Calculated properties

Y<sub>2</sub>PdCuAl<sub>4</sub> [Amm2], zinc substitutional on aluminum (ZnAl) (12-fold site), sublattice concentration 1/16 by MACE-MPA-0 (machine-learned potential) => substitution energy 0.26 eV
C15 ScAl2 [Fd-3m], Y substituting for Sc, 1 in 8 by DFT-r2SCAN => substitution energy -0.06 eV
L21 NbRu<sub>2</sub>Al, germanium substitutional on aluminum (GeAl), sublattice concentration 1/8 by optB88-vdW (remark: doubtful: it includes the strain energy of another functional's geometry) => substitution energy 1.21 eV
Hf<sub>2</sub>Ti<sub>2</sub>Al<sub>3</sub> [Cmmm], sodium substitutional on hafnium (NaHf), sublattice concentration 1/8 by DFT-PBEsol => substitution energy 2.93 eV
ZrIrCo<sub>4</sub> [F-43m], nickel substitutional on cobalt (NiCo), sublattice concentration 1/16 by DFT-PBEsol => substitution energy -0.07 eV
Mg<sub>3</sub>Cd<sub>3</sub>S<sub>5</sub>Se [Pm], bismuth substitutional on magnesium (BiMg) (site 3 of 3), sublattice concentration 1/6 by DFT-PBEsol => substitution energy 3.85 eV
Ti<sub>2</sub>FeCoSb<sub>2</sub> [P-4m2], tungsten substitutional on titanium (WTi), sublattice concentration 1/8 by PET-OMat-S (machine-learned potential) => substitution energy 1.13 eV
Ca<sub>2</sub>YPt<sub>9</sub> [C2/m], hafnium substitutional on calcium (HfCa), sublattice concentration 1/6 by optB88-vdW (remark: doubtful: it includes the strain energy of another functional's geometry) => substitution energy 0.89 eV
CdZn<sub>5</sub>S<sub>2</sub>Se<sub>4</sub> [P1], nitrogen substitutional on selenium (NSe) (site 2 of 4), sublattice concentration 1/8 by DFT-PBEsol => substitution energy 2.80 eV
Zr<sub>4</sub>RuN<sub>2</sub> [Cmcm], titanium substitutional on zirconium (TiZr) (next to 2 N and 2 Ru), sublattice concentration 1/16 by DFT-PBEsol (remark: doubtful: it relaxed to a cell whose proportions differ from the given one's by over 8%) => substitution energy 0.29 eV
Au<sub>3</sub>Cu<sub>2</sub>Ge [P4/mmm], lead substitutional on germanium (PbGe), sublattice concentration 1/4 by DFT-PBEsol => substitution energy 0.20 eV
PtTa<sub>2</sub>S<sub>4</sub>Se<sub>2</sub>, phosphorus substitutional on selenium (PSe) in a sheet, sublattice concentration 1/10 by DFT (LDA) (remark: doubtful: it includes the strain energy of another functional's geometry) => substitution energy 0.90 eV
nickel trialuminide [Pnma], cadmium substitutional on aluminum (CdAl) (3-fold site), sublattice concentration 1/24 by DFT-HSE06 => substitution energy 1.06 eV
β-Y2Si2O7 [C2/m], Ca substituting for Y, 1 in 6 by DFT-HSE06 (remark: doubtful: it includes the strain energy of another functional's geometry) => substitution energy 4.92 eV
NbVO5 [Pnma], P substituting for O (site 4 of 4), 1 in 20 by DFT-r2SCAN => substitution energy 5.45 eV
CuGa<sub>5</sub>Te<sub>8</sub> [C2], antimony substitutional on tellurium (SbTe) (site 1 of 4), sublattice concentration 1/24 by DFT (LDA) (remark: doubtful: it includes the strain energy of another functional's geometry) => substitution energy 0.55 eV
LaRh<sub>2</sub>Zn<sub>5</sub> [Immm], gallium substitutional on zinc (GaZn) (9-fold site), sublattice concentration 1/20 by WC (remark: doubtful: it includes the strain energy of another functional's geometry) => substitution energy -0.49 eV
zinc molybdate [C2/m], chlorine substitutional on oxygen (ClO) (site 3 of 5), sublattice concentration 1/16 by DFT-r2SCAN => substitution energy 2.63 eV
Y<sub>2</sub>AuP<sub>2</sub>O [C2/m], fluorine substitutional on oxygen (FO), sublattice concentration 1/6 by DFT-HSE06 => substitution energy 0.17 eV
La<sub>2</sub>PdCu<sub>3</sub>As<sub>4</sub> [P-4m2], yttrium substitutional on lanthanum (YLa), sublattice concentration 1/8 by DFT-r2SCAN => substitution energy 0.76 eV
fergusonite yttrium niobate, strontium substitutional on yttrium (SrY), sublattice concentration 1/8 by DFT-PBEsol => substitution energy 4.39 eV
Ni8In2P [P4/mmm], Se substituting for P, 1 in 4 by SG4 (remark: doubtful: it includes the strain energy of another functional's geometry) => substitution energy 1.59 eV
RuPt<sub>12</sub>Pd<sub>3</sub> [P4/mmm], gold substitutional on platinum (AuPt) (site 4 of 5), sublattice concentration 1/24 by DFT-HSE06 => substitution energy 0.49 eV
rutile GeO2 [P42/mnm], Te substituting for O, 1 in 32 by MACE-MPA-0 (machine-learned potential) => substitution energy 8.40 eV
K<sub>2</sub>CuP [Cmcm], silver substitutional on copper (AgCu), sublattice concentration 1/8 by DFT-PBEsol => substitution energy -0.06 eV
Cd2Zn2S3Se [Amm2], I substituting for S (site 2 of 2), 1 in 12 by r2SCAN+D3(BJ)-ATM => substitution energy 1.98 eV
stannite-type CZGS, chromium substitutional on copper (CrCu), sublattice concentration 1/10 by optB88-vdW (remark: doubtful: it includes the strain energy of another functional's geometry) => substitution energy 0.61 eV
dicalcium aluminate [Ima2], zirconium substitutional on aluminum (ZrAl) (4-fold site), sublattice concentration 1/8 by DFT-HSE06 (remark: doubtful: it includes the strain energy of another functional's geometry) => substitution energy 2.00 eV
Ti3Ge [I4/mmm], Sn substituting for Ge, 1 in 9 by DFT-r2SCAN => substitution energy 0.58 eV
NiCu<sub>3</sub> [P4/mmm], lithium substitutional on copper (LiCu) (next to 8 Cu and 4 Ni), sublattice concentration 1/24 by SevenNet-l3i5 (machine-learned potential) => substitution energy -0.23 eV
Y<sub>3</sub>ScAl<sub>4</sub> [P4/mmm], tin substitutional on aluminum (SnAl) (8-fold site), sublattice concentration 1/16 by OFR2 (remark: doubtful: it includes the strain energy of another functional's geometry) => substitution energy -0.22 eV
Sr<sub>2</sub>Au<sub>5</sub>Al<sub>5</sub> [Pmmm], mercury substitutional on aluminum (HgAl) (next to 3 Al and 5 Au), sublattice concentration 1/10 by DFT-r2SCAN => substitution energy 0.64 eV